Calculations on the band of the rock of CH3 bonded to Si (mixed with the antisymmetric Si-N stretch of N bonded to three Si; skeletal bend at Si bonded to three C and N; the 2nd highest in wavenumber of 4 such; one mode per cell) at the reacting site after the step N-H* + SiMe3(NMe2) → N-SiMe3* + HNMe2 on a-Si3N4 with NH2 and NH surface densities of 4.3 and 4.3 nm⁻² (cell area 1.2 nm²) with r2SCAN+rVV10 (remark: not checked against measurements; one small patch, and a learned potential made the glass; the product may have lower forms) yield an IR intensity per cell with the field normal to the surface of 0.8 km/mol.
Calculations on the band of the symmetric Zn-O stretch of O bonded to Al and three Zn (mixed with the motion of the slab's own bonds; one mode per cell) at the reacting site before the step AlMe2* → AlMe* + Me* (earlier: AlMe3 monomer dissociates at its bond to Me) on bare surface of amorphous InGaZnO4 (cell area 1.2 nm²) with r2SCAN+rVV10 (remark: not checked against measurements; one small patch, and a learned potential made the glass; less sure, as it couples to atoms that were held) yield an IR intensity per cell with the field normal to the surface of 16 km/mol.